Calculated properties

LaTa7O19 (lanthanum tantalum oxide) [P-6c2]; r²SCAN; average partial charge on lanthanum by Bader partitioning: 2.25 e; average partial charge on tantalum by Bader partitioning: 3.07 e; average partial charge on oxygen by Bader partitioning: -1.25 e
Zr5Sb3S [P63/mcm]; r²SCAN; L* (CIELAB colour): 77; CIELAB a* (+ red, − green): 3; CIELAB yellow-blue coordinate b*: 9; chroma in the CIE L*a*b* colour space: 10
Cd2SnSiAs4 [I-42m]; r2SCAN+rVV10; number of electrons in occupied 4s states per As atom: 1.7; arsenic 4s band centre (filled states only, Fermi level at zero): -11.07 eV; number of electrons in occupied 4p states per As atom: 4.0; arsenic 4p band centre (filled states only, Fermi level at zero): -2.91 eV
Cs5HAt4 [I4]; r2SCAN+rVV10; number of electrons in occupied 5p states per Cs atom: 6.0; mean energy of the filled cesium 5p states measured from the valence band edge: -8.20 eV; number of electrons in occupied 1s states per H atom: 1.6; mean energy of the filled hydrogen 1s states measured from the valence band edge: -0.06 eV; number of electrons in occupied 6p states per At atom: 5.7; mean energy of the filled astatine 6p states measured from the valence band edge: -1.32 eV
Ca2Pd4AlSi3 [P-4m2]; r²SCAN; average partial charge on calcium by Bader partitioning: 1.42 e; average partial charge on palladium by Bader partitioning: -1.29 e; average partial charge on aluminum by Bader partitioning: 1.68 e; average partial charge on silicon by Bader partitioning: 0.21 e
NiTaO4 (nickel tantalum oxide) [P2/c]; HSE; calculated smallest direct band-gap energy E_g,dir: 1.90 eV; calculated E_g (with SOC): 1.58 eV
Cs2TlPuBr6 (cesium thallium plutonium bromide) [Pmmn]; r2SCAN+U; energy above the ground-state hull: 29 meV per atom; calculated density: 4.44 g/cm3
Ti-Pd-Au compound TiPd6Au2 [C2/m]; r²SCAN; reflectivity for light of wavelength 450 nm: 62 %; reflectivity for light of wavelength 550 nm: 65 %; reflectivity for light of wavelength 633 nm: 65 %; reflectivity for light of wavelength 650 nm: 66 %
Sc-Mg-Pd-Au compound Sc3Mg3Pd2Au [P-62m]; r²SCAN; Mg NQCC (absolute value): 1.80 MHz; frequency of the uppermost Mg NQR line: 0.489 MHz; V_zz at the Pd nucleus: 2.27 ×10²¹ V/m²; (V_xx − V_yy)/V_zz at the Pd site: 0.00; Pd NQCC (absolute value): 36.2 MHz; frequency of the uppermost Pd NQR line: 10.9 MHz
C6H17GeN3S3 [P-1]; r2SCAN+rVV10; C44: 8.3 GPa; C55: 13.1 GPa; C66: 10.1 GPa; C14: -3.7 GPa; C15: 10.1 GPa; C16: -4.9 GPa
cubic CsMgPO4·6H2O; r²SCAN; electron effective mass m_n* (density of states): 0.51 m₀; N_c at 300 K: 9.2e+18 cm⁻³; energy offset of the second conduction band from the first: 2.27 eV; hole effective mass m_h*: 4.5 m₀; hole DOS mass m_dh: 12 m₀; valence-band effective DOS at 300 K: 1.1e+21 cm⁻³
BaCoPuO5 (barium cobalt plutonium oxide) [C2/c]; r2SCAN+U; atomic volume: 16.1 Å^3/atom
C18H20Cl6N2O2Pt [P-1]; r2SCAN+rVV10; linear pressure coefficient of E_g: -28.5 meV/GPa; calculated slope of E_g versus the natural logarithm of volume: 0.36 eV; calculated direct band gap deformation potential ∂E_g,dir/∂ln V: 0.00 eV; bulk modulus of elasticity: 12.7 GPa
Nb-Pt-In compound Nb12PtIn3 [Pmmm]; r²SCAN; Im ε_inter at ħω = 3 eV: 19; Im ε_inter at ħω = 5 eV: 9.7
Au3In2Bi [Cmcm]; HSE; calculated electronic band gap: 0.00 eV
CaNi2P2 (calcium nickel phosphide) [I4/mmm]; r²SCAN; average partial charge on calcium by Bader partitioning: 1.37 e; average partial charge on nickel by Bader partitioning: 0.02 e; average partial charge on phosphorus by Bader partitioning: -0.71 e